Calculated properties

We ran HSE06 hybrid DFT on a neutral missing gallium atom in Co-Ga-Al compound CoGa4Al (I4/mcm) (24 atoms per supercell) and found that its density of states within about 0.4 eV of the Fermi energy is 0.296 states/eV per atom.

We ran HSE12s+SOC on a (100) slab of indium gallium aluminum arsenide In2Ga2AlAs5 (I-4m2) (slab thickness = 8.2 Å) and found that its calculated direct gap Eg,dir is 1.725 eV.

We ran r2SCAN+D3(BJ) on a neutral P vacancy (site 4 of 6) in Ga7P6Sb (R3m) (42-atom cell, from the pure elements) and found that its energy of formation is 3.91 eV.

We ran PET-MAD-S 1.6 (machine-learned potential) on a (11-20) slab of Nb2WCN2 (P-6m2) (slab thickness = 7.3 Å) and found that its surface energy is 2.92 J/m2.

We ran v2-sregTM on the Ti-Fe-Al compound TiFe2Al (P4/mmm) and found that its density of states within about 0.4 eV of the Fermi energy is 0.792 states/eV per atom and its largest local magnetic moment (spin contribution) is 0.499 μB.

When lead on the indium site (site 2 of 4) in In-Au-Sn-Bi compound In4Au3SnBi (P3m1) (1/16 substitution) is calculated with GGA-PBEsol, the substitution energy E_sub is 0.32 eV.

When a neutral As interstitial in Ga4N2PAs (Cm) (32-atom cell, from the pure elements) is calculated with optPBE-vdW (remark: doubtful: it includes the strain energy of another functional's geometry), the energy of formation is 3.37 eV.

When nitrogen on the oxygen site in strontium lanthanum aluminum oxide SrLa2AlO (P2/m) (1/6 substitution) is calculated with HSE06 hybrid DFT, the substitution energy E_sub is 2.73 eV.

We ran DFT-LDA on the titanium iron arsenide Ti2Fe3As2 (R3m) and found that its ΔEf is -0.70 eV/atom.

We ran r2SCAN meta-GGA on a neutral missing antimony atom in cesium potassium cadmium antimonide CsKCd2Sb2 (P-3m1) (24 atoms per supercell) (remark: doubtful) and found that its net μ_spin per cell is 0.455 μB and its largest local magnetic moment (spin contribution) is 0.034 μB.

When a (001) slab of Co-Ni compound Co5Ni2 (~11 Å thick ({210} of the parent cubic lattice), outermost Co replaced by Ru) is calculated with GGA-PBEsol, the density of states within about 0.2 eV of the Fermi energy is 1.172 states/eV per atom, the spin polarisation near the Fermi level is -30.17 % and the largest local magnetic moment (spin contribution) is 1.721 μB.

We ran PET-OMat-S+D3(BJ) (machine-learned potential) on neutral antisite sulfur on the platinum sublattice in ZrPtSSe3 (Pm) (24-atom supercell, referenced to the pure elements) and found that its energy of formation is 1.86 eV.

We ran r2SCAN meta-GGA on AlB2-type YSi2 and found that its unit-cell edge length a is 4.073 Å, its cell parameter along the c axis is 3.994 Å, its mass density is 4.199 g/cc, its mean nearest-neighbour distance is 2.596 Å and its shortest interatomic distance is 2.351 Å. In experiments on it, a = 3.85, c = 4.14 Å (AlB2 type) and the density is 4.265 g/cm³ (hexagonal, X-ray).

When lithium on the copper site in Ag-Cu compound Ag3Cu2 (I4/mmm) (1/10 substitution) is calculated with MACE-MPA-0 (machine-learned potential), the substitution energy E_sub is -0.52 eV.

When the lead tantalum vanadium oxide PbTa2V2O11 (R-3m) is calculated with rSCAN (remark: doubtful: it includes the strain energy of another functional's geometry), the ΔEf is -2.70 eV/atom.

When a neutral missing scandium atom (site 1 of 3) in scandium telluride Sc5Te8 (C2/m) (26-atom simulation cell, Sc-rich chemical potentials) is calculated with PET-MAD-S 1.6 (machine-learned potential), the energy of formation is 6.08 eV.

When the Ir-Co-Ru compound Ir12Co2Ru (I4/m) is calculated with PET-OMat-S (machine-learned potential), the bulk modulus B is 303 GPa.

We ran r2SCAN+rVV10 on HfGeO4 (P2_12_12) (remark: doubtful: it includes the strain energy of another functional's geometry) and found that its ΔEf is -2.86 eV/atom.

When a (010) slab of RhAsS (Pca2_1) (slab thickness = 11.5 Å) is calculated with HISS, the calculated direct gap Eg,dir is 1.093 eV.

When B2 RuAl (Pm-3m) is calculated with r2SCAN meta-GGA, the density of states within about 0.4 eV of the Fermi energy is 0.737 states/eV per atom.

When a neutral missing phosphorus atom (next to 2 Al and 2 In) in In3Al2NP4 (Cm) (30-atom supercell, referenced to the pure elements) is calculated with r2SCAN+D3(BJ) (remark: doubtful: it includes the strain energy of another functional's geometry), the energy of formation is 3.20 eV.

When the (11-20) surface of alpha-Ga2O3 (R-3c) (7.5 Å film) is calculated with HSE06 hybrid DFT, the calculated energy gap is 3.35 eV. When bulk Ga2O3 (α, corundum, R-3c) is measured, the band gap is 5.1 eV.

We ran mBEEF on a (100) slab of lanthanum tin telluride La5SnTe4 (I4/m) (slab thickness = 10.2 Å) (remark: doubtful) and found that its density of states within about 0.2 eV of the Fermi energy is 0.550 states/eV per atom.

When Y4AsPSe2 (P2/m) is calculated with r2SCAN meta-GGA, the unit-cell edge length a is 7.034 Å, the lattice constant b is 4.061 Å and the cell parameter along the c axis is 7.097 Å.

We ran r2SCAN meta-GGA on the magnesium cadmium mercury sulfide MgCdHg3S5 (R3m) and found that its directional harmonic mean hole mass ⟨1/mh*⟩⁻¹ is 0.214 m0.

We ran HSE03 on the titanium tantalum carbide TiTa2C2 (C2/c) and found that its density of states within about 0.4 eV of the Fermi energy is 0.425 states/eV per atom.

When a (110) slab of NaCl-type SnAs (slab thickness = 4.0 Å) is calculated with PET-OMat-S (machine-learned potential), the surface energy is 0.27 J/m2.

We ran HSE06 hybrid DFT on iron on the manganese site in potassium manganese telluride K6MnTe4 (P6_3mc) (1/4 substitution) (remark: doubtful) and found that its calculated largest energy gap near the Fermi level is 2.365 eV.

When the Fe-Co-Al compound Fe7Co2Al3 (Immm) is calculated with GGA-PBEsol, the mass density is 7.244 g/cc, the mean nearest-neighbour distance is 2.437 Å, the unit-cell edge length a is 3.992 Å, the lattice constant b is 5.652 Å, the cell parameter along the c axis is 11.98 Å and the mean nearest-neighbour (NN) distance of iron for a coordination number of 8 is 2.448 Å.

We ran PET-OMat-S (machine-learned potential) on arsenic on the bismuth site (site 3 of 3) in Y4SbBi3 (P2/c) (1/12 substitution) and found that its substitution energy E_sub is -1.10 eV.

When titanium on the scandium site in scandium arsenide ScAs (P6_3/mmc) (1/16 substitution) is calculated with r2SCAN meta-GGA, the density of states within about 0.4 eV of the Fermi energy is 0.238 states/eV per atom.

We ran revTPSS on a neutral missing beryllium atom in potassium beryllium arsenide KBe4As3 (P4/mmm) (32-atom supercell, referenced to the pure elements) (remark: doubtful: it includes the strain energy of another functional's geometry) and found that its energy of formation is 0.85 eV.